Calculations on V_Ge near the HfO2/Ge(001) interface (4-fold Ge-coordinated site in Ge, 1.8 Å away from interface 1, where the upper Ge(001) face meets HfO2) with HSE06 (remark: one site in one model; this method missed its lab check) yield an isotropic Ge-73 hyperfine coupling of the atom with the most spin (charge state -3) of -334.0 MHz.